Calculated properties

monoclinic β-Ga2O3 (C2/m) with 1.67% of the Ga atoms replaced by Al (6.3×10²⁰ cm⁻³), uncharged dopants in a regular array, each next to 6 oxygen atoms, r2SCAN lattice as before doping, mirror-only site symmetry, SOC ignored by LAK on r²SCAN geometries (remark: the same calculation in HSE06 missed its lab check; another form is close in energy, and other methods may prefer it) => computed change in the band gap on doping (between the host-like band edges) 0.008 eV
diamond cubic Si in Fd-3m, Au on Si's site next to interstitial F, charge -1, C1 but nearly Cs symmetry, local vibrational mode: the only one, mainly a stretch of Si-F by r2SCAN meta-GGA => share of the mode's kinetic energy (on the defect's F) 0.62, share of the mode's kinetic energy (on a Si 1.63 Å from the defect's F) 0.38, angle of the motion from a ⟨110⟩ direction (for the defect's F) 16 degrees
CHCHCHC adsorbed on Al-terminated γ-TiAl(110) by rev-vdW-DF2 (remark: this method missed its lab check) => formation energy (against CH4(g) and H2(g)) 3.75 eV
Cu(111) with 1.1×10¹⁴ cm⁻² H adsorbed on the terrace, etch step *Cu + *H → CuH(g) (the Cu is an adatom, and takes H from the terrace), simulation cell with a 0.88 nm² cross-section parallel to the surface by rev-vdW-DF2//r²SCAN+rVV10 (remark: not checked against measurements; the product is barely a minimum) => reaction energy (to the adsorbed products, before desorption) 0.23 eV, desorption energy of the gaseous product 2.09 eV
one H atom filling a single Si vacancy in the top atomic layer of the Si-terminated (111) facet of NiSi2, H sits at the side of the vacancy, whose formation is included by rev-vdW-DF2 (remark: this method missed its lab check on pure metals; metastable, as the impurity lies lower away from the site) => substitution energy (H taken from gaseous ½ H2, Si returned to solid Si) 0.92 eV, segregation energy (from the like site 4.6 Å deep, negative if this site is favored) -0.13 eV
HfO2 bulk phase in P21/c, etch reaction HfO2(s) + 4 CH3COOH(g) → Hf(CH3COO)4(g) + 2 H2O(g) by ωB97M-V//r²SCAN+rVV10 (remark: only r2SCAN+rVV10 has a lab check's verdict) => overall reaction energy per atom removed 0.36 eV
TiN(111), with a full layer of O in the places of the next N, and H on one O in three, O atom (in C5H14AlO; bonded to H, C and Al; donating an H bond to O) of reacted AlMe2(OiPr) (turned into C5H14AlO (with H from the slab, on O)), coverage 1.08 per nm² by PBEsol ΔSCF on r²SCAN+rVV10 geometries (remark: its lab check passed, but had no case like this; an idealized termination; other products may be lower; the hole is probably overscreened in this small cell) => core-level O 1s binding energy (from the Fermi level, calibrated to one measured line) 533.64 eV
interstitial H in a non-crystalline In-Ga-Zn mixed oxide (In:Ga:Zn = 3:2:1 by moles of metal), O-In1Ga2 sites, averaged by r2SCAN meta-GGA (remark: a learned potential made the glass; not checked against measurements) => energy relative to the average O site (charge +1) 0.07 eV